{"compound": "amorphous InGaZnO4 quenched at 3 K/ps", "system": "Zn atom (bonded to 3 O and 1 H; to 4 O without the defect; 1.97 Å from the defect) at an O vacancy holding two H (charge +2; as one H on metal and a hydroxyl; the missing O was bonded to 2 In, 1 Ga and 1 Zn; nearest metals Ga at 1.9 Å, Zn at 2.1 Å, In at 2.3 Å, In at 2.5 Å and Zn at 3.3 Å)", "method": "HSE06 on r2SCAN geometries", "remark": "such values missed their lab check; a learned potential made the glass", "zinc-67 quadrupolar coupling C_Q [MHz]": -39.9}
{"compound": "amorphous multicomponent oxide with In, Ga and Zn cations in a mole ratio of 1:3:6", "system": "Zn atom (bonded to 4 O at 1.88 to 2.02 Å), quenched, defect-free, sample ID 3", "method": "LAK on r2SCAN geometries", "remark": "such values missed their lab check; a learned potential made the glass; the sign means little, as η is near 1", "zinc-67 quadrupolar coupling C_Q [MHz]": 20.8}
{"compound": "amorphous multicomponent oxide with In, Ga and Zn cations in a mole ratio of 1:2:1", "system": "Zn atom (bonded to 4 O; 3.69 Å from the defect) at interstitial H (charge -1; as H on metal; nearest metals Ga at 1.7 Å, In at 2.1 Å, In at 2.4 Å, Zn at 2.8 Å and In at 3.0 Å)", "method": "HSE06 on r2SCAN geometries", "remark": "such values missed their lab check; a learned potential made the glass; usually not the lowest form at this charge; includes a lasting rearrangement of the glass", "zinc-67 quadrupolar coupling C_Q [MHz]": -22.1}
{"compound": "amorphous multicomponent oxide with In, Ga and Zn cations in a mole ratio of 4:2:3", "system": "Zn atom (bonded to 4 O at 1.91 to 2.04 Å), quenched, defect-free, sample ID 2", "method": "DFT-r2SCAN", "remark": "such values missed their lab check; a learned potential made the glass", "zinc-67 quadrupolar coupling C_Q [MHz]": -19.1, "quadrupole asymmetry parameter η": 0.33}
{"compound": "amorphous multicomponent oxide with In, Ga and Zn cations in a mole ratio of 5:1:6", "system": "Zn atom (bonded to 4 O; 3.40 Å from the defect) at interstitial H (charge -1; as H on metal; nearest metals Ga at 1.6 Å, Ga at 2.4 Å, Zn at 2.4 Å, Zn at 2.9 Å and In at 3.2 Å)", "method": "DFT-r2SCAN", "remark": "such values missed their lab check; a learned potential made the glass; usually not the lowest form at this charge", "zinc-67 quadrupolar coupling C_Q [MHz]": 12.3, "quadrupole asymmetry parameter η": 0.21}
{"compound": "amorphous multicomponent oxide with In, Ga and Zn cations in a mole ratio of 2:1:2", "system": "Zn atom (bonded to 4 O at 1.93 to 1.97 Å), quenched, defect-free, sample ID 3", "method": "HSE06 on r2SCAN geometries", "remark": "such values missed their lab check; a learned potential made the glass", "zinc-67 quadrupolar coupling C_Q [MHz]": 16.9}
{"compound": "amorphous indium zinc oxide with an atomic In:Zn ratio of 2:1", "system": "Zn atom (bonded to 4 O; 3.42 Å from the defect) at an O vacancy (charge 0; the missing O was bonded to 3 In; nearest metals In at 1.4 Å, In at 2.1 Å, In at 2.4 Å, In at 3.3 Å and In at 3.3 Å)", "method": "LAK on r2SCAN geometries", "remark": "such values missed their lab check; a learned potential made the glass", "zinc-67 quadrupolar coupling C_Q [MHz]": 26.0}
{"compound": "amorphous In-Zn oxide (In:Zn = 1:3)", "system": "Zn atom (bonded to 4 O; 3.45 Å from the defect) at interstitial H (charge -1; as a hydroxyl; nearest metals Zn at 2.3 Å, Zn at 2.3 Å, Zn at 2.4 Å, Zn at 2.5 Å and Zn at 2.7 Å)", "method": "DFT-r2SCAN", "remark": "such values missed their lab check; a learned potential made the glass; it may ionize in a larger cell; metals trap two of the electrons, and in HSE06 such forms are almost never as stable as charge +1; includes a lasting rearrangement of the glass", "zinc-67 quadrupolar coupling C_Q [MHz]": 15.9, "quadrupole asymmetry parameter η": 0.49}
{"compound": "amorphous multicomponent oxide with In, Ga and Zn cations in a mole ratio of 1:4:1", "system": "Zn atom (bonded to 5 O; 3.14 Å from the defect) at an O vacancy holding one H (charge +1; as H on metal; the missing O was bonded to 3 Ga; nearest metals Ga at 1.8 Å, Ga at 2.0 Å, Ga at 2.2 Å, Ga at 3.1 Å and Zn at 3.1 Å)", "method": "HSE06 on r2SCAN geometries", "remark": "such values missed their lab check; a learned potential made the glass; the sign means little, as η is near 1", "zinc-67 quadrupolar coupling C_Q [MHz]": -16.3}
{"compound": "amorphous multicomponent oxide with In, Ga and Zn cations in a mole ratio of 1:1:4", "system": "Zn atom (bonded to 4 O; 3.64 Å from the defect) at an O vacancy holding one H (charge -1; as H on metal; the missing O was bonded to 1 Ga and 2 Zn; nearest metals Ga at 1.9 Å, Zn at 2.0 Å, Zn at 2.5 Å, Zn at 3.5 Å and Zn at 3.6 Å)", "method": "HSE06 on r2SCAN geometries", "remark": "such values missed their lab check; a learned potential made the glass; metals trap two of the electrons, and in HSE06 such forms are almost never as stable as charge +1; includes a lasting rearrangement of the glass", "zinc-67 quadrupolar coupling C_Q [MHz]": -10.2}
{"compound": "amorphous multicomponent oxide with In, Ga and Zn cations in a mole ratio of 1:3:2", "system": "Zn atom (bonded to 4 O at 1.90 to 2.00 Å), quenched, defect-free, sample ID 1", "method": "LAK on r2SCAN geometries", "remark": "such values missed their lab check; a learned potential made the glass", "zinc-67 quadrupolar coupling C_Q [MHz]": -18.1}
{"compound": "amorphous indium zinc oxide with an atomic In:Zn ratio of 1:5", "system": "Zn atom (bonded to 3 O; to 4 O without the defect; 3.74 Å from the defect) at an O vacancy holding one H (charge -1; as H on metal; the missing O was bonded to 1 In and 3 Zn; nearest metals Zn at 1.8 Å, Zn at 2.2 Å, In at 2.3 Å, Zn at 2.5 Å and Zn at 3.1 Å)", "method": "LAK on r2SCAN geometries", "remark": "such values missed their lab check; a learned potential made the glass; it may ionize in a larger cell; metals trap two of the electrons, and in HSE06 such forms are almost never as stable as charge +1", "zinc-67 quadrupolar coupling C_Q [MHz]": 22.7}
{"compound": "amorphous multicomponent oxide with In, Ga and Zn cations in a mole ratio of 2:1:1", "system": "Zn atom (bonded to 5 O; to 4 O without the defect; 3.45 Å from the defect) at interstitial H (charge -1; as a hydroxyl; nearest metals In at 2.7 Å, In at 2.8 Å, In at 2.9 Å, Ga at 2.9 Å and Ga at 2.9 Å)", "method": "LAK on r2SCAN geometries", "remark": "such values missed their lab check; a learned potential made the glass; metals trap two of the electrons, and in HSE06 such forms are almost never as stable as charge +1; includes a lasting rearrangement of the glass", "zinc-67 quadrupolar coupling C_Q [MHz]": -22.2}
{"compound": "amorphous multicomponent oxide with In, Ga and Zn cations in a mole ratio of 1:1:2", "system": "Zn atom (bonded to 4 O at 1.91 to 2.31 Å), quenched, defect-free, sample ID 5", "method": "DFT-r2SCAN", "remark": "such values missed their lab check; a learned potential made the glass", "zinc-67 quadrupolar coupling C_Q [MHz]": 36.3, "quadrupole asymmetry parameter η": 0.46}
{"compound": "amorphous gallium zinc oxide with an atomic Ga:Zn ratio of 1:5", "system": "Zn atom (bonded to 4 O; 2.42 Å from the defect) at interstitial H (charge +1; as a hydroxyl; nearest metals Zn at 2.3 Å, Zn at 2.4 Å, Zn at 2.5 Å, Zn at 2.7 Å and Zn at 2.7 Å)", "method": "DFT-r2SCAN", "remark": "such values missed their lab check; a learned potential made the glass; includes a lasting rearrangement of the glass; the sign means little, as η is near 1", "zinc-67 quadrupolar coupling C_Q [MHz]": 38.4, "quadrupole asymmetry parameter η": 0.90}
{"compound": "amorphous In-Zn oxide (In:Zn = 1:2)", "system": "Zn atom (bonded to 5 O; 3.36 Å from the defect) at an O vacancy (charge +2; the missing O was bonded to 3 In and 2 Zn; nearest metals Zn at 2.2 Å, In at 2.4 Å, In at 2.4 Å, Zn at 2.4 Å and In at 2.6 Å)", "method": "DFT-r2SCAN", "remark": "such values missed their lab check; a learned potential made the glass", "zinc-67 quadrupolar coupling C_Q [MHz]": 17.1, "quadrupole asymmetry parameter η": 0.23}
{"compound": "amorphous multicomponent oxide with In, Ga and Zn cations in a mole ratio of 4:1:1", "system": "Zn atom (bonded to 3 O; 3.77 Å from the defect) at interstitial H (charge +1; as a hydroxyl; nearest metals Ga at 2.4 Å, In at 2.7 Å, In at 2.7 Å, Ga at 2.9 Å and Ga at 3.1 Å)", "method": "DFT-r2SCAN", "remark": "such values missed their lab check; a learned potential made the glass", "zinc-67 quadrupolar coupling C_Q [MHz]": 54.8, "quadrupole asymmetry parameter η": 0.15}
{"compound": "amorphous multicomponent oxide with In, Ga and Zn cations in a mole ratio of 3:1:2", "system": "Zn atom (bonded to 4 O at 1.92 to 2.02 Å), quenched, defect-free, sample ID 3", "method": "HSE06 on r2SCAN geometries", "remark": "such values missed their lab check; a learned potential made the glass", "zinc-67 quadrupolar coupling C_Q [MHz]": 20.0}